Calculated properties

Formula; Symmetry; System; Functional; Distance from the Mn atom to its nearest neighbour, O (charge +3) [Å]; Displacement of the Mn atom from the lattice site (charge +3) [Å]; Distance from the Mn atom to its nearest neighbour, O (charge +2) [Å]; Displacement of the Mn atom from the lattice site (charge +2) [Å]; Distance from the Mn atom to its nearest neighbour, O (charge +1) [Å]; Displacement of the Mn atom from the lattice site (charge +1) [Å]
MgZnO2; Pmc21; Mn on Mg's site, an ordered alloy; DD-RSH-CAM; 1.68; 0.03; 1.76; 0.07; 1.85; 0.06